Compound  Space group  System  Method  Remark  Defect formation energy [eV]
Al₇GaAs₄Sb₄  R3  neutral Al vacancy (VAl) (site 2 of 3), relative to the pure elements, supercell of 32 atoms  LAK  doubtful: it includes the strain energy of another functional's geometry  1.98
AgPtMo₅Nb  Pmm2  neutral Mo on the Ag site (MoAg), relative to the pure elements, supercell of 32 atoms  PET-MAD-S 1.6 (machine-learned potential)  -  -1.44
HfSn2Se6  P-3m1  neutral Se-on-Sn antisite, 36-atom cell, from the pure elements  PET-OMat-S+D3(BJ) (machine-learned potential)  -  1.61
Al₂CuNiIr₂Ti₂  P4̄m2  neutral Ir on the Ti site (IrTi), relative to the pure elements, supercell of 32 atoms  PBEsol  -  1.72
Zn₂Cd₂MgSe₅  R3m  neutral native Se interstitial (Seᵢ), relative to the pure elements, supercell of 40 atoms  PBEsol+D3(BJ)  doubtful: it includes the strain energy of another functional's geometry  1.06
Ni₂Pt₃CoFe₂  Pmmm  neutral Pt vacancy (VPt) (next to 4 Fe, 4 Ni and 4 Pt), relative to the pure elements, supercell of 32 atoms  r²SCAN  -  2.16
CuLaMg  P6̄2m  neutral La vacancy (VLa), relative to the pure elements, supercell of 27 atoms  r²SCAN+SOC  doubtful: it includes the strain energy of another functional's geometry  2.47
In₄AuNi  P4/mmm  neutral Ni vacancy (VNi), relative to the pure elements, supercell of 24 atoms  HSE06  doubtful: it includes the strain energy of another functional's geometry  1.13
Ag₂Au₄Ca  I4/mmm  neutral Au vacancy (VAu), relative to the pure elements, supercell of 28 atoms  r²SCAN  -  0.81
Zn₄LaMg₈  I4/mmm  neutral Zn on the La site (ZnLa), relative to the pure elements, supercell of 52 atoms  LDA  doubtful: it includes the strain energy of another functional's geometry  2.84
In₃Cu₈Ag  Cm  neutral In vacancy (VIn) (next to 3 Ag, 12 Cu and 1 In), relative to the pure elements, supercell of 36 atoms  r²SCAN  -  1.68
Cu₄La₄O₄SSe₃  P4mm  neutral native S interstitial (Sᵢ), relative to the pure elements, supercell of 32 atoms  HSE06  -  1.82